Calculated properties

thermal atomic layer deposition of iridium on Ir(211) from the CpIr(CO)₂ precursor and N2H4 co-reactant, doses: 10 Pa for 2 s then 100 Pa for 10 s, with 5 s purges by a mean-field microkinetic model on optB88-vdW//rev-vdW-DF2 (worse than guessing on published processes) (remark: this model missed its lab check; every site acts as a step edge in the model; the precursor already loosens a ligand as it lands; the model has no sink for the precursor's carbon, so any that stays limits growth; self-limited growth, with solid C favoured; not yet steady) → net GPC (Ir, 200 °C) 0.64 atoms/nm²